- polar orthorhombic (Pca21) HfO2 with Ba on 3.12% of the cation sites and compensating vacancies on 1.56% of the O sites, (111) film at +2% biaxial strain, one quasi-random Hf31BaO63 cell: r²SCAN+rVV10 average Bader charge of Ba 1.53 e, average Bader charge of Hf 2.73 e, average Bader charge of O -1.37 e